DFT results

crystal, symmetry, functional, result
Nb8W2Mo, C2/m, r²SCAN, minimum Nb–W interatomic distance 2.76 angstrom; minimum Nb–Mo interatomic distance 2.77 angstrom
Y₆Ge₂PSe₃, "C2/m, #12", r²SCAN, minimum Y–Ge interatomic distance 2.82 angstrom; minimum Y–P interatomic distance 2.83 angstrom; minimum Y–Se interatomic distance 2.96 angstrom
NaTl₃VCl₆, "R3̄m, #166", r2SCAN+U+rVV10, minimum V–Cl interatomic distance 2.52 angstrom; minimum Na–Cl interatomic distance 2.74 angstrom; minimum Tl–Cl interatomic distance 3.12 angstrom
Li3Cr2O5, P-1, r2SCAN+U, minimum Cr–O interatomic distance 1.85 angstrom; minimum Li–O interatomic distance 2.03 angstrom
Sc₃CoGa₅, "P6̄2m, #189", r²SCAN, minimum Co–Ga interatomic distance 2.54 angstrom; first-neighbor distance r(Ga–Ga) 2.57 angstrom; minimum Sc–Co interatomic distance 2.65 angstrom
La₆PtTe₅, "C2/m, #12", r2SCAN+rVV10, minimum La–Pt interatomic distance 2.96 angstrom; minimum La–Te interatomic distance 3.22 angstrom
LaPt2GeSb, P21/m, r²SCAN, minimum Pt–Ge interatomic distance 2.51 angstrom; minimum Pt–Sb interatomic distance 2.64 angstrom; minimum La–Pt interatomic distance 3.25 angstrom
C₁₀H₁₆ClN₃O₃, "P1̄, #2", r2SCAN+rVV10, minimum H–O interatomic distance 0.98 angstrom; minimum H–N interatomic distance 1.04 angstrom; minimum C–H interatomic distance 1.08 angstrom; minimum O–N interatomic distance 1.24 angstrom; minimum C–N interatomic distance 1.37 angstrom; minimum H–Cl interatomic distance 2.08 angstrom
Zr₂Ge, "Pnma, #62", r²SCAN, minimum Zr–Ge interatomic distance 2.75 angstrom
Al₂AsSe₄, "P4/nnc, #126", r2SCAN+rVV10, minimum Al–Se interatomic distance 2.39 angstrom; first-neighbor distance r(As–As) 2.69 angstrom
AgCuIn₁₀S₁₆, "P4̄m2, #115", r²SCAN, minimum Cu–S interatomic distance 2.34 angstrom; minimum In–S interatomic distance 2.50 angstrom; minimum Ag–S interatomic distance 2.51 angstrom
Ba₄CeRh₃O₁₂, "C2/m, #12", r²SCAN, minimum Rh–O interatomic distance 1.96 angstrom; minimum Ce–O interatomic distance 2.20 angstrom; minimum Ba–O interatomic distance 2.81 angstrom
Sr₂Pt₅Cu₅, "Pmmm, #47", r²SCAN, first-neighbor distance r(Cu–Cu) 2.50 angstrom; minimum Pt–Cu interatomic distance 2.56 angstrom; minimum Sr–Cu interatomic distance 3.03 angstrom
Ca3MoN4, Pmn21, r²SCAN, minimum Mo–N interatomic distance 1.82 angstrom; minimum Ca–N interatomic distance 2.25 angstrom
Ta₃PdN, "Cmcm, #63", r²SCAN, minimum Ta–N interatomic distance 2.13 angstrom; minimum Ta–Pd interatomic distance 2.73 angstrom
NiIrF₆, "P3̄1c, #163", r2SCAN+U, minimum Ir–F interatomic distance 1.95 angstrom; minimum Ni–F interatomic distance 2.00 angstrom